Calculated properties

According to HSE, ordered Mg0.25Cd0.75S in P-43m, cubic (-1.6% isotropic strain within the (001) plane) has a calculated Eg of 2.63 eV.